Simulation summary

Compound  Space group  Case  Method  Result
IrNi3Ge2Si2  Pm  -  r2SCAN meta-GGA  shortest Ni–neighbor distance in the first coordination shell 2.270 Å; longest Ni–neighbour distance in the first coordination sphere 2.852 Å
MgZnIn4O8  Amm2  -  r2SCAN meta-GGA  D_calc 6.854 g/cm³; mean nearest-neighbour (NN) spacing 2.134 Å; cell length a 10.33 Å; b-axis length 3.078 Å; c-axis length 10.32 Å; ⟨d_NN⟩ (In site, 6-fold coordination) 2.187 Å
WRu6Si5  Cmmm, #65  -  PET-OMat-S (machine-learned potential)  lowest optical phonon frequency at Γ (imaginary shown as negative) 44.25 1/cm
Ba3Mg4Zn2Sb6  P31m, #157  uniaxial strain ∥ [11-20]: -1.6%  M06-SX  theoretical minimum direct band gap 1.286 eV